Simulation summary

[PBEsol] PbSnGePAs (P1) (remark: doubtful: it relaxed to a cell whose proportions differ from the given one's by over 8%): D(E) averaged from about 0.2 eV below to about 0.2 eV above EF = 0.201 states/eV per atom, polycrystalline shear modulus in the Voigt-Reuss-Hill approximation = 12.08 GPa, isotropic Young's modulus in the Voigt–Reuss–Hill (VRH) scheme = 33.41 GPa, Hill-averaged Poisson ratio = 0.382, polycrystalline longitudinal elastic wave velocity vl = 3.133 km/s, polycrystalline shear wave velocity = 1.367 km/s
[MS-PBEl] IrPtAg2Al4 (No. 99), under uniaxial strain of +3% in the [100] direction: D(E) averaged from about 0.2 eV below to about 0.2 eV above EF = 0.312 states/eV per atom, energy relative to the unstrained structure = 1.347 meV atom⁻¹, σ (uniaxial, tension positive) = 0.881 GPa
[PBEsol] NbV2Ge2Si4 (Fmm2): D(E) averaged from about 0.2 eV below to about 0.2 eV above EF = 0.386 states/eV per atom, polycrystalline shear modulus in the Voigt-Reuss-Hill approximation = 127.2 GPa, isotropic Young's modulus in the Voigt–Reuss–Hill (VRH) scheme = 305.4 GPa, Hill-averaged Poisson ratio = 0.201, polycrystalline longitudinal elastic wave velocity vl = 7.492 km/s, polycrystalline shear wave velocity = 4.584 km/s
[LDA] Y3CuAg2Mg3 (No. 189): D(E) averaged from about 0.2 eV below to about 0.2 eV above EF = 0.874 states/eV per atom
[r2SCAN+D3(BJ)] PtNO2F6 (Cmmm): D(E) averaged from about 0.2 eV below to about 0.2 eV above EF = 0.548 states/eV per atom, spin polarization P close to the Fermi level = -94.29 %, highest spin moment of any atom = 0.478 μ_B
[WC] Si4GeSn3 (No. 156), +1.6% (0001) biaxial strain: D(E) averaged from about 0.2 eV below to about 0.2 eV above EF = 0.036 states/eV per atom
[BEEF-vdW] GeTa2Se4 (No. 12): D(E) averaged from about 0.2 eV below to about 0.2 eV above EF = 0.429 states/eV per atom
[r2SCAN] CsCl-type lead sulphide, at 3 GPa: D(E) averaged from about 0.2 eV below to about 0.2 eV above EF = 0.255 states/eV per atom, ⟨vF⟩ = 4.433 10⁵ m/s
[AM05] TiPd2NiGe2 (P-4m2), on the lattice of ZrPd2NiGe2: D(E) averaged from about 0.2 eV below to about 0.2 eV above EF = 1.117 states/eV per atom
[PBEsol+SOC] HfTiP (No. 189), under uniaxial strain of -1% in the [11-20] direction: D(E) averaged from about 0.2 eV below to about 0.2 eV above EF = 0.864 states/eV per atom
[PBEsol] AsBi3Se2Te4 (No. 44), using the InBi3Se2Te4 cell parameters: D(E) averaged from about 0.2 eV below to about 0.2 eV above EF = 0.610 states/eV per atom
[PBEsol] double perovskite strontium copper tungstate, +0.75% (100) biaxial strain: D(E) averaged from about 0.2 eV below to about 0.2 eV above EF = 0.305 states/eV per atom, energy relative to the unstrained structure = 0.786 meV atom⁻¹, direction-averaged in-plane stress σip (positive for tension) = 1.673 GPa
[HISS] Fe5Pd (P-3m1) (remark: doubtful: the average over energy may be far from the value at the Fermi level itself, and can even change the other way): D(E) averaged from about 0.2 eV below to about 0.2 eV above EF = 0.343 states/eV per atom, spin polarization P close to the Fermi level = -43.46 %
[r2SCAN] Cs2IrF6 (Fm-3m), +3% biaxial strain in the (111) plane: D(E) averaged from about 0.2 eV below to about 0.2 eV above EF = 0.707 states/eV per atom, spin polarization P close to the Fermi level = -99.87 %, highest spin moment of any atom = 0.727 μ_B, energy relative to the unstrained structure = -0.978 meV atom⁻¹, direction-averaged in-plane stress σip (positive for tension) = 0.656 GPa
[HSE12s] Ni5Ga3 (Cmmm): D(E) averaged from about 0.2 eV below to about 0.2 eV above EF = 0.327 states/eV per atom
[r2SCAN+rVV10] ZrTiPd2Si4 (Pm), -0.75% biaxial strain in the (001) plane: D(E) averaged from about 0.2 eV below to about 0.2 eV above EF = 0.388 states/eV per atom